Computed values

Q: What does DFT-HSE06 give for Sc2Be2C2S [#194]?
A: The computed band-gap energy is 1.19 eV.

Q: What does r2SCAN+rVV10 give for Hf2SnO6 [Pbcn]?
A: The magnetization M is 0.00 μ_B/atom.